MoO3 in R3c
functional: r²SCAN+U
crystal density: 4.45 g/cm³
E_compound − E_competing phases: 14 meV per atom
measured: MoO3 (Pnma): density = 4.7 g/cm³ (given as relative density)

Al6Mg5O14 in P-1
functional: DFT (r2SCAN)
crystal density: 3.61 g/cm³
E_compound − E_competing phases: 50 meV per atom
cohesive energy E_c: 5.95 eV per atom